Calculations on Ga3N2P in C2 with PET-MAD-S 1.6 (machine-learned potential) yield an energy of formation of -0.45 eV per atom.
With optB88-vdW, we obtain for a neutral Pt-on-Ge antisite (site 1 of 2) in PtGe2 in P-1 (36-atom cell, Ge-rich) (remark: doubtful: it includes the strain energy of another functional's geometry) a defect formation energy of 2.00 eV.
Calculations on a substitutional Ag impurity at the Au site (AgAu) in tetragonal Ca4AuBi3 in P4/mmm (1 out of 4) with PET-OMat-S (machine-learned potential) yield a substitution energy of 0.90 eV.
Calculations on a substitutional Mn impurity at the Co site (MnCo) in trigonal Co2AlSi2 in P-3m1 (1 out of 12) with rev-vdW-DF2 yield a density of states within about 0.4 eV of the Fermi level of 0.447 states/eV per atom.